First-principles data

HSE06 predicts that Nb7Ni (R-3m, #166) has a computed band gap Eg of 0.00 eV.

HSE06 gives AlIn2N2P (P3m1) (+3.38% shear strain between [11-20] and [1-100]) a computed band gap Eg of 0.00 eV.

r2SCAN+D3(BJ) predicts that Sn2S2TeSe (Pmc21) has a computed band gap Eg of 0.00 eV.

PBEsol predicts that Li2InBiCl6 (R-3) has a computed band gap Eg of 2.66 eV.